Within SCAN, Bi2FeAlO6 [C2/m] (remark: doubtful) is found to have a largest spin moment on one atom of 2.342 μB. Lu3PbS4 [Pm-3m] (on the lattice of Lu3ScS4) was studied in PBE, where its lowest optical phonon at the zone centre (negative if imaginary) equals -27.15 cm⁻¹. Within r2SCAN, LaAu2 [P6/mmm] is found to have a density of states within about 0.2 eV of the Fermi level of 0.760 states/eV per atom and a mean Fermi velocity of 4.852 10⁵ m/s. Cs2AgSbI6 [P4/mmm] (at 4 GPa) was studied in PBE+D3(BJ), where its volume equals 37.8 Å³/atom. BaTiO3 [Amm2] (-2.4% biaxial strain in the (100) plane) was studied in GW (G0W0@PBEsol), where its calculated band gap equals 3.77 eV. Experiment gives unstrained BaTiO3 (perovskite, P4mm) a band gap of 3.3 eV (approximate). 2H-NbSe2 (+1% biaxial strain in the (0001) plane, other dimensions held) was studied in GFN1-xTB (tight binding) (remark: doubtful: it relaxed to a cell whose proportions differ from the given one's by over 8%), where its density of states within about 0.2 eV of the Fermi level equals 1.500 states/eV per atom, its energy relative to the unstrained cell equals 1.806 meV/atom and its mean in-plane stress, positive in tension equals 1.309 GPa. NaCrZn3Si [C2/m] was studied in PBE, where its formation energy equals 0.18 eV/atom. Within PBE+U, Eu2HfZrO6 [Fm-3m] is found to have a largest spin moment on one atom of 6.740 μB.